DFT results

formula  symmetry  method  remark  alloy formation enthalpy from the P4/mmm parent compounds Sc₃CoNi₂ and Sc₃CoPt₂ [meV/atom]
Co1 Ni1 Pt1 Sc3  I4/mmm, no. 139  hybrid DFT (HSE06)  doubtful  -20.57